| Crystal | Space group | System | Theory | Remark | Result |
|---|---|---|---|---|---|
| Cs$_3$TaO$_4$ | I$\bar{4}$2m | - | MN15-L | - | electron band mass 0.54 mₑ |
| C$_8$H$_7$NO$_2$ | P2$_1$ | - | CAM-B3LYP | - | calculated smallest direct gap 6.223 eV |
| RuCo$_5$ | P$\bar{6}$2m | - | HSE12 | doubtful: the cell isn't fully relaxed | net magnetic moment μ 2.14 μB/atom |
| GeH$_3$BCl$_5$PSi | P2$_1$/m | at 1 GPa | rVV10 | doubtful | hole conductivity effective mass (directional harmonic mean) 1.608 mₑ |
| IrPbTe4 | P2/m | - | rVV10 | - | formation energy per atom -0.14 eV atom⁻¹ |
| ordered Al$_{0.5}$Ga$_{1.5}$O$_3$ | R3 | +2% biaxial strain in the (0001) plane | r2SCAN | - | hole conductivity effective mass (directional harmonic mean) 1.641 mₑ; E(ε) − E(0) 11.60 meV atom⁻¹; ⟨σ$_∥$⟩ (tension positive) 9.818 GPa |
| Zr$_5$Ru$_4$In | P4/mmm | -2.4% uniaxial strain along [100] | PET-OMAD-S (machine-learned potential) | - | average volume per atom 17.7 Å³/atom |
| SnS$_2$ | R$\bar{3}$m | at 2 GPa | rev-vdW-DF2 | - | hole conductivity effective mass (directional harmonic mean) 0.642 mₑ |